Simulation summary

Task: estimate the transition-state theory on HSE06-D3(BJ)//r2SCAN+rVV10 result for the reaction O-H* + HfCl4 → O-HfCl3* + HCl at a full inhibitor layer of (dimethylamino)trimethylsilane (bound by SiMe3(NMe2) + H* → SiC3H9* + C2H7N; 0.7 per nm²) on methylated amorphous SiO2 as a model for SiOCH, with 2.8 Si–CH3 nm⁻² and 1.4 OH nm⁻² (1.45 nm² cell, gas at 10 Pa) (remark: not checked against measurements; one patch of a glass that a learned potential made; the slab may have a lower form; with estimated vibrations).
Answer: log10 of the net turnover frequency in s⁻¹ at 150 °C, neglecting competing reactions -1.1, log10 of the net turnover frequency in s⁻¹ at 250 °C, neglecting competing reactions -0.9 and log10 of the net turnover frequency in s⁻¹ at 350 °C, neglecting competing reactions -0.7

Q: What does ωB97M-V//ωB97X-D3(BJ) give for the dissociative attachment process e + LaCl2Br → Br⁻ + LaCl2 in the gas phase (remark: not checked against measurements)?
A: The reaction threshold energy from thermochemistry at 0 K is 1.45 eV.

Q: What does rev-vdW-DF2 give for the reaction between adsorbed acetylacetonate and adsorbed atomic oxygen forming CH3C(O)CHC(CH2)O* and OH* on Co(0001) (acac: acetylacetonate) (remark: this method missed its lab check; the barrier may be too low, as DFT didn't follow the whole path)?
A: The activation energy Ea (reference: reactants adsorbed separately) is 1.08 eV.

Task: estimate the rev-vdW-DF2//r2SCAN+rVV10 result for the reaction RuO4 → RuO4* (between the inhibitors) at a full inhibitor layer of 1-hexyne (bound by BuCCH → C6H9* + ½ H2; 6.1 per nm²) on bare Cu(111) (1.48 nm² cell) (remark: not checked against measurements; the inhibitors move aside, over an unknown barrier; the top may be a constrained point on the way into the layer).
Answer: transition-state level, with the zero of energy at the separated reactants 0.52 eV

Task: estimate the HSE06-D3(BJ)//r2SCAN+rVV10 result for HfCl4 adsorbed on a-HfO2 (6.7 OH/nm²) (1.19 nm² cell) (remark: not checked against measurements; one patch of a glass that a learned potential made).
Answer: energy of molecular adsorption, with negative values meaning bound -3.03 eV

Task: estimate the transition-state theory on ωB97M-V//r2SCAN+rVV10 result for MoOCl4 adsorbed on hydroxylated m-ZrO2(-111) surface (4.5 bridging OH/nm²) (1.33 nm² cell, gas at 10 Pa) (remark: not checked against measurements; includes a rearrangement of the surface).
Answer: log10 θeq of the intact molecule at 250 °C, neglecting reactions 0.0

Task: estimate the HSE06 on r2SCAN geometries result for an O atom (bonded to 1 In and 2 Ga; 3.87 Å from the defect) at interstitial H (charge -1; as a hydroxyl; nearest metals Ga at 2.5 Å, Zn at 2.7 Å, In at 3.0 Å, In at 3.2 Å and Zn at 3.6 Å) in a-InGaZnO4 (remark: such values missed their lab check; a learned potential made the glass; metals trap two of the electrons, and in HSE06 such forms are almost never as stable as charge +1; includes a lasting rearrangement of the glass).
Answer: ¹⁷O NMR quadrupolar coupling parameter C_Q 5.79 MHz

Q: What does B2GP-PLYP-D3(BJ)//ωB97X-D3(BJ) give for the gas-phase EI fragmentation PtCl3 + e⁻ → [PtCl2]⁺ + Cl + 2e⁻ (remark: not checked against measurements)?
A: The reaction threshold energy from thermochemistry at 0 K is 12.33 eV.

Q: What does PBE0-D3(BJ)/SMD//B3LYP-D4 give for the conversion of S(O)2(OH)(OOH) and SiH2(SiH3)2 to H2SO4 and SiH2(SiH3)(OSiH3) in an aqueous medium (undissociated molecules at 1 mol/L in pure water, no explicit solvent) (remark: checked against only a few measurements)?
A: The reaction free energy at 25 °C is -485.3 kJ mol⁻¹.

Task: estimate the HSE result for polar o-HfO2 with 18.8% of the cations replaced by In and 4.69% of the O sites left vacant as compensation (stress-free, one quasi-random Hf26In6O61 cell) (remark: not checked against measurements; the polar phase is strongly distorted).
Answer: average ion-clamped dielectric constant ε∞ 4.32

Q: What does ωB97X-D3(BJ) give for gaseous CH3Cl⁺ (doublet, cation of: chloromethane)?
A: The shortest C–H bond length (central atom to ligand) is 1.091 Å, the longest C–H distance from the central atom to a ligand is 1.118 Å, the interatomic distance d(C-Cl) is 1.731 Å, the θ_min(Cl–C–H) is 102 degrees, the largest angle subtended at C by Cl and H is 110 degrees and the smallest angle between two C–H bonds at the same C atom is 108 degrees.

Task: estimate the B3LYP-D4/C-PCM result for the aqueous cleavage of the Si-O bond of Si(OH)3-OPO(OH)2 (a cluster model of phosphosilicate glass) by HF with H3O⁺ (3 further explicit waters, etchant at 1 mol/L, its parts already together, associative path) (remark: this method missed its lab check).
Answer: Gibbs free energy increase at 25 °C between the two points that define the ωB97M-V barrier 23.1 kJ mol⁻¹

Task: estimate the RPBE result for Nb at the bcc Mo Σ5 (310)[001] symmetric tilt GB (one solute atom per 0.78 nm²) (remark: the same calculation in r2SCAN missed its lab check).
Answer: ΔE_seg for the most stable segregation site, bulk Mo substitutional reference (negative = attractive) -0.07 eV

Q: What does r2SCAN+rVV10 give for the etch step (*Si)SiH2Cl + H2O(g) → *SiH + SiH2Cl(OH)(g) (H2O breaking the last Si-Si back bond) on Si(111), with one H on each top Si atom (1.15 nm² cell)?
A: The Si-H distance of the newly formed bond in the product is 1.50 Å.

Task: estimate the a mean-field microkinetic model on optB88-vdW//rev-vdW-DF2 (worse than guessing on published processes) result for thermal atomic layer deposition of Ru on Ru(10-15) using CpRu(CO)2Et and HCOOH (doses: 10 Pa for 2 s then 100 Pa for 10 s, with 5 s purges) (remark: this model missed its lab check; every site acts as a step edge in the model; the precursor already loosens a ligand as it lands; the model has no sink for the precursor's carbon, so any that stays limits growth; no growth of Ru, with solid C favoured; that may be false, as this functional puts deposition too far uphill).
Answer: net Ru GPC at 100 °C 0.00 atoms/nm²

Task: estimate the r2SCAN+rVV10//rev-vdW-DF2 result for SiClN(CH3)2 adsorbed on Si/Ti-terminated Ti5Si3(0001) (remark: the same calculation in rev-vdW-DF2 missed its lab check; run without spin, with rev-vdW-DF2's change with spin added; the program warned about an electronic state; some starts fell apart, so it may be short-lived).
Answer: formation energy w.r.t. CH4(g), NH3(g), SiH4(g), HCl(g) and H2(g) -1.68 eV

Q: What does ωB97M-V/SMD//B3LYP-D4 give for the aqueous cleavage of the Hf-O bond of Hf(OH)3-OHf(OH)3 (a cluster model of HfO2) by HF2⁻ (3 further explicit waters, etchant at 1 mol/L, a path on which the metal first binds the new group) (remark: this method missed its lab check; includes the metal's uptake of water; the metal may hold too few waters; forms with a further bridge, which can be much lower, were left out)?
A: The electronic energy of the reactant complex relative to the isolated reactants is -146.7 kJ mol⁻¹, the electronic energy of the first transition state (Hf-F bond formation) relative to the separated reactants is -142.9 kJ mol⁻¹, the electronic energy of INT1 (scissile bond intact, new group other than water bound to the metal) relative to the isolated reactants is -209.2 kJ mol⁻¹, the electronic energy ΔE of the second TS (transfer of 2 H) measured from the separated reactants is -146.2 kJ mol⁻¹, the relative electronic energy of intermediate 2 with the bond uncleaved and a new ligand other than water at the metal center (separated reactants = 0) is -210.1 kJ mol⁻¹ and the electronic energy of TS3 (Hf–F bond formation) relative to separated reactants is -182.5 kJ mol⁻¹.

Q: What does r2SCAN-D4//ωB97X-D3(BJ) give for the gas-phase ion-pair formation e⁻ + MeN=CH2 → CH3NCH⁺ + H⁻ + e⁻ (parent molecule: N-methylmethanimine) (remark: not checked against measurements)?
A: The reaction threshold energy from thermochemistry at 0 K is 9.72 eV.

Q: What does r2SCAN ΔSCF give for an O atom (neighbours Ga at 1.88 Å (which has 4 O), Zn at 2.17 Å (4 O), In at 2.20 Å (6 O), In at 2.23 Å (5 O); 2.69 Å from the defect) at an O vacancy (charge +2; the missing O was bonded to 3 In and 1 Ga; nearest metals Ga at 2.1 Å, In at 2.5 Å, In at 2.5 Å, In at 2.7 Å and In at 3.3 Å) in amorphous In-Ga-Zn oxide (In:Ga:Zn = 3:1:1) (remark: not checked against measurements; a learned potential made the glass; without the cell's charged background, about 0.2 eV higher per unit of positive charge)?
A: The O 1s core-level shift (CLS) from the mean O binding energy in the pristine film is 0.56 eV.

Q: What does r²SCAN give for a magnesium–hydrogen defect pair (Mg_Si–H_i) in 4H-silicon carbide (4H polytype, charge -1, Cs symmetry, atom: the defect's H, with 1 C and 1 Mg as neighbours)?
A: The largest eigenvalue of the on-site force-constant matrix (all other atoms held fixed) is 34.1 eV/Å², the self-force constant along the middle principal axis with the rest of the lattice frozen is 5.15 eV/Å², the on-site IFC (softest axis, other atoms fixed) is 1.73 eV/Å² and the harmonic ZPE(H) − ZPE(D) is 86 meV.

Task: estimate the r2SCAN (VASP) result for C on P's site at the intrinsic stacking fault on (111) in AlP in F-43m (charge -1).
Answer: Bader charge on C at the site closest to the fault plane -2.8 e, minimum C–Al separation for the site nearest the fault plane 2.006 Å, C off-site displacement (site nearest the fault plane) 0.00 Å, net atomic charge of C from Bader analysis, far from the fault -2.8 e, shortest C–Al bond length far from the fault 2.005 Å and distance of the C atom from its ideal site in the bulk-like region far from the fault 0.00 Å

Task: estimate the TASK result for missing O atom with H added, near the boundary of amorphous Al2O3 on amorphous InGaZn4O7 (0.1 Å into the amorphous Al2O3 from interface 1) (remark: one site in one model; shallow levels aren't counted; the passivant doesn't stay bonded at the defect; a nearby site is lower; a lower state of another sort isn't counted; includes a wider rearrangement of the stack).
Answer: stable charge state at the VBM of amorphous InGaZn4O7 3 e and q at EF = E_CBM of amorphous InGaZn4O7 1 e

Q: What does DD-RSH-CAM give for carbon at an interstitial site (C_i) in cubic cadmium sulfide in F-43m (remark: a lower state may be missing; this method missed its lab check)?
A: The maximum stable charge state, q_max is 4 e and the lowest stable net charge is 0.00 e.

Q: What does GGA-PBEsol give for diffusion of the O vacancy along the Σ5 (210)[001] symmetric tilt grain boundary in rock-salt MgO (charge +2) (remark: not checked against measurements; no finite-size charge correction)?
A: The migration barrier along [001] is 1.30 eV, the migration barrier along [1-20] is 1.43 eV and the minimum migration barrier over directions, relative to the bulk value is -0.78 eV.

Q: What does scalar-relativistic MP2 give for an isolated system of one neutral krypton atom and one neutral molybdenum atom (lowest electronic state found, relative to the separate atoms) (remark: not checked against measurements)?
A: The V(r = 3 Å) is 0.126 eV, the V(r = 3.25 Å) is 0.041 eV and the V(r = 3.5 Å) is 0.001 eV.

Task: estimate the HSE06 on r2SCAN geometries result for an O atom (bonded to 2 In, 1 Ga and 1 Zn; 3.04 Å from the defect) at interstitial H (charge -1; as H on metal; nearest metals Zn at 1.8 Å, In at 1.9 Å, Zn at 3.0 Å, Zn at 3.1 Å and In at 3.2 Å) in amorphous In-Ga-Zn oxide (In:Ga:Zn = 4:2:3) (remark: such values missed their lab check; a learned potential made the glass; usually not the lowest form at this charge).
Answer: ¹⁷O NMR quadrupolar coupling parameter C_Q 2.73 MHz

Task: estimate the LC-ωPBE-D3(BJ)/SMD//B3LYP-D4 with no outer waters and a literature proton hydration energy result for the aqueous equilibrium [In(C2H6O7P2)(H2O)4]⁺ ⇌ [In(C2H6O7P2)(OH)(H2O)3] + H⁺ (ligand, in any protonation state: 1-hydroxyethane-1,1-diphosphonate) (remark: the same calculation in ωB97M-V/SMD missed its lab check; the method's mean absolute error on like measurements is 4.1 log units).
Answer: −log₁₀ Ka (T = 25 °C) 3.7

Task: estimate the B3LYP-D4/C-PCM with 12 explicit outer waters result for the aqueous [SnCl2(OH)]⁻ ion (trigonal pyramidal, singlet).
Answer: average first-shell Sn–Cl distance 2.606 Å, ⟨r(Sn–OOH)⟩ 2.111 Å, total number of HBs donated to the outer solvating waters 0.00 and number of hydrogen bonds accepted from outer-sphere water molecules 5

Task: estimate the HSE result for P_S–V_S complex with both defects in the same S plane of free-standing monolayer 2H-MoS2 (remark: not checked against measurements).
Answer: formation energy when neutral (from black P and α-S) 4.86 eV

Task: estimate the ωB97M-V//r2SCAN+rVV10 result for the reaction [C2H3O2]* + Hf(MeCp)2Me2 → Me* + [C2H3O2]Hf(MeCp)2Me (Hf(MeCp)2Me2 = dimethylbis(methylcyclopentadienyl)hafnium) at a full inhibitor layer of acetic acid (bound by AcOH + NH2* → C2H3O2* + NH3; 4.3 per nm²), less one molecule per cell, on amorphous Si3N4 surface with 4.3 NH2 nm⁻² and 4.3 NH nm⁻² (1.16 nm² cell) (remark: not checked against measurements; crowded by its periodic images; from a constrained structure, not a true saddle; its edge-sharing tetrahedra may be unusually reactive; one patch of a glass that a learned potential made; the slab has a lower form).
Answer: reaction barrier from the adsorbed state 1.74 eV

Q: What does LAK on r2SCAN geometries give for a Zn atom (bonded to 4 O; 3.96 Å from the defect) at an O vacancy holding one H (charge +1; as H on metal; the missing O was bonded to 1 Ga and 3 Zn; nearest metals Zn at 1.7 Å, Zn at 1.8 Å, Zn at 2.6 Å, Ga at 3.2 Å and Ga at 3.2 Å) in amorphous Ga-Zn mixed oxide with a molar Ga-to-Zn ratio of 1:1 (remark: such values missed their lab check; a learned potential made the glass; includes a lasting rearrangement of the glass)?
A: The ⁶⁷Zn C_Q is 17.9 MHz.

Task: estimate the ωB97X-D3(BJ) result for the gas-phase abstraction Ir(MeCp)(chd) + NH2 → Ir(cyclo[CH2CHCHCHCHCH])(MeCp) + NH3 (chd: 1,3-cyclohexadiene).
Answer: ΔS‡ (298 K, 1 bar, doublet path, vs. separated reactants) -150.2 J/(mol K) and ZPVE term in the enthalpy barrier for the doublet channel with respect to infinitely separated reactants -1.7 kJ mol⁻¹